Task: estimate the r2SCAN result for ErCo2B2 (I4/mmm).
Answer: bulk modulus 157 GPa

Task: estimate the r2SCAN result for the La2Co2Rh3B4 (133) surface (Fmmm).
Answer: surface energy 1.84 J/m2